DFT results

Compound & System & Functional & Remark & Result \\
\hline
amorphous InGaZnO$_{4}$ generated with a cooling rate of 3 K/ps & O atom (neighbours Ga at 1.86 Å (which has 3 O), Zn at 1.93 Å (4 O), In at 2.15 Å (5 O); 2.1 Å from the defect) at an O vacancy (charge 0; the missing O was bonded to 3 Ga; nearest metals Ga at 1.7 Å, Ga at 1.9 Å, Ga at 2.4 Å, Ga at 2.8 Å and Zn at 3.3 Å), broadening = 1 eV, energy calibrated to expt. ZnO peak & r2SCAN with half a core hole & such values missed their lab check; a learned potential made the glass & O K-edge absorption threshold (taken at a cross-section of 0.25 Mb) 531.20 eV; O K-edge absorption centroid position in the 528–548 eV window 538.71 eV; oxygen K-shell absorption peak energy E$_{p}$ (only peak) 537.8 eV \\
gaseous Nb(NtBu)F2 & name: (tert-butylimido)difluoroniobium & ωB97M-V without VV10//ωB97X-D3(BJ) & - & net dipole moment 1.53 D \\
gaseous GaMe2I & name: iododimethylgallium & ωB97X-D3(BJ) & - & stockholder (Hirshfeld) charge on Ga 0.48 e; sum of Hirshfeld atomic charges within each CH3 ligand -0.13 e; stockholder (Hirshfeld) charge on I -0.21 e \\
O vacancy near the interface of amorphous Al$_{2}$O$_{3}$ on bixbyite In$_{2}$O$_{3}$(001) & 2.4 Å into the bixbyite In2O3 from interface 1, at a site bonded to 4 In & TASK & one site in one model; shallow levels aren't counted & energetically favoured defect charge with the Fermi level at the VB edge of bixbyite-type In$_{2}$O$_{3}$ 2 e; net charge of the most stable defect state when E$_{F}$ coincides with E$_{C}$ of bixbyite In$_{2}$O$_{3}$ 0.00 e \\
amorphous SiO$_{2}$ with 4.1×10¹⁴ OH/cm² & reaction Ru(dmbd)(CO)3 → Ru(dmbd)(CO)2* + CO (Ru(dmbd)(CO)3 = tricarbonyl(2,3-dimethylbutadiene)ruthenium) at a full inhibitor layer of bis(dimethylamino)dimethylsilane (bound by SiMe2(NMe2)2 + H* → SiC4H12N* + C2H7N; 2.1 per nm²), lateral cell area 1.45 nm², under 10 Pa of gas & transition-state theory on HSE06-D3(BJ)//r2SCAN+rVV10 & not checked against measurements; one patch of a glass that a learned potential made; the slab has a lower form; with estimated vibrations & log10 of the net rate per site in s⁻¹ at 150 °C, for this reaction in the absence of competing ones -23.6; log10 of the net rate per site in s⁻¹ at 250 °C, for this reaction in the absence of competing ones -19.8; log10 of the net rate per site in s⁻¹ at 350 °C, for this reaction in the absence of competing ones -17.1 \\
the gas-phase dissociative ionization e⁻ + CuCp(OH2) → Cu(OH2) + Cp⁺ + 2 e⁻ & - & B2GP-PLYP-D3(BJ)//ωB97X-D3(BJ) & not checked against measurements & thermodynamic threshold (T = 0 K) 11.26 eV \\
gaseous TaCl4(NEtMe) & name: tetrachloro(ethylmethylamido)tantalum & ωB97M-V//ωB97X-D3(BJ) & not checked against measurements; the ion is at best metastable & IE_ad 8.43 eV \\
polar orthorhombic (Pca21) ZrO2 with Al on 6.25% of the cation sites and compensating vacancies on 1.56% of the O sites & (001) film at -2% biaxial strain, one quasi-random Zr30Al2O63 cell, single domain, axis 1 the long one and 3 along the polarization as counted from fluorite & DFT-PBEsol & not checked against measurements; functionals disagree widely & e33 piezoelectric coefficient -0.49 C/m2 \\
Zr-substituted perovskite BaTiO$_{3}$ (1 Zr on Ti sites per 8 formula units) & fully optimized at 0 GPa, space group R3m, pseudocubic axes chosen so that a ≤ b ≤ c & PBEsol on r2SCAN+rVV10 geometries & this method missed its lab check & ε$_{∞}$ along a 5.71; relative permittivity at optical frequencies for E ∥ b 5.71; high-frequency relative permittivity parallel to the c axis 5.71 \\
layer of atomic H on the Al/Rh-terminated RhAl(110) surface & θ_H = 10.6 atoms/nm² & r2SCAN+rVV10 on rescaled rev-vdW-DF2 geometries & the same calculation in rev-vdW-DF2 missed its lab check on pure metals & mean adsorption energy per H atom (H taken from gaseous ½ H2, negative if exothermic) -0.42 eV \\
gas-phase dissociation GeMe(vinyl) → GeMe + C2H3 & - & B2GP-PLYP-D3(BJ)//ωB97X-D3(BJ) & not checked against measurements & 0 K bond dissociation energy 3.23 eV \\
SiH3F adsorbed on Ru/Si-terminated CsCl-type RuSi(110) & - & r2SCAN+rVV10//rev-vdW-DF2 & the same calculation in rev-vdW-DF2 missed its lab check; some starts fell apart, so it may be short-lived & adsorbate binding energy (negative = attractive) -1.92 eV; formation energy E$_{f}$ with respect to gaseous HF, SiH$_{4}$ and H$_{2}$ -3.07 eV \\